Simulation summary

RPBE//rev-vdW-DF2 predicts that *CH2C(CH2)CH2O + *O → *CH2C(CH2)CHO + *OH on Ru(10-11) has an activation energy Ea (reference: reactants adsorbed separately) of 1.52 eV.
RPBE//rev-vdW-DF2 predicts that *CH3C(CH)(CH3)NH2 + *O → *CH3C(C)(CH3)NH2 + *OH on Mo(110) has an activation energy Ea (reference: reactants adsorbed separately) of 1.31 eV.